Computed values

| Formula | Space group | Functional | Atomic volume [Å3/atom] |
|---|---|---|---|
| BaSrZr2O6 | P-6m2 | MACE-MPA-0 (machine-learned potential) | 15.7 |
| Sc3Ru2Tl | P4/mmm | SG4 | 18.1 |